Simulation summary

compound & symmetry & case & theory & remark & result \\
\hline
paramontroseite vanadium(IV) oxide & - & at 300 K & r²SCAN+U & - & median speed of heat-carrying phonons along the lowest-κ direction 2.8 km s⁻¹; median heat-carrier lifetime in the least thermally conductive direction 21 ps \\
Bi2 Ge1 O5 & Cm, #8 & - & r2SCAN & signs depend on the cell's orientation & bare electronic contribution to r$_{11}$ -1.21 pm/V; bare electronic contribution to r$_{33}$ -2.04 pm/V; bare electronic contribution to r$_{42}$ 0.24 pm/V; bare electronic contribution to r$_{31}$ 0.50 pm/V; bare electronic contribution to r$_{62}$ 0.09 pm/V; bare electronic contribution to r$_{13}$ 0.49 pm/V \\